gas-phase reaction Ta(CH<sub>3</sub>)<sub>3</sub>ClI + HI → Ta(CH<sub>3</sub>)<sub>3</sub>I<sub>2</sub> + HCl by ωB97X-D3(BJ) -> Ta-Cl distance (reacting bond in the first reactant) 2.32 Å, Ta-Cl Mayer bond order (reacting bond in the first reactant) 1.12, Hirshfeld charge on the Ta in the first reactant 0.65 e, H-I distance (reacting bond in the second reactant) 1.61 Å, H-I Mayer bond order (reacting bond in the second reactant) 0.99